Compound, Case, Theory, Remark, Binding energy (positive if bound) relative to 2 separate atoms of interstitial H 5.8 Å into the amorphous HfO2 (Fermi level at the CBM of amorphous HfO2) [eV]
"O-deficient site (V_O) with 2 H added, close to the a-HfO2/a-Al2O3 interface", 0.1 Å into the amorphous Al2O3 from interface 1, DFT-HSE06, one site in one model; not checked against measurements, -0.69